{"formula": "zinc blende AlN with Ca on 12.5% of the cation sites and Zr on 12.5% of the cation sites", "case": "stress-free, one quasi-random Al36Ca6Zr6N48 cell", "xc": "PBEsol", "remark": "not checked against measurements", "unit-cell edge length a [Å]": 4.551}
{"formula": "polar Pca2₁ HfO₂ containing La on 6.25% of cation sites together with compensating O-site vacancies on 1.56% of O sites", "case": "film orientation (111), -2% biaxial strain, Hf₃₀La₂O₆₃ simulation cell, one quasi-random structure", "xc": "r2SCAN+rVV10", "remark": "not checked against measurements", "unit-cell edge length a [Å]": 5.216, "b lattice parameter [Å]": 5.009, "unit-cell dimension along the c axis [Å]": 5.068}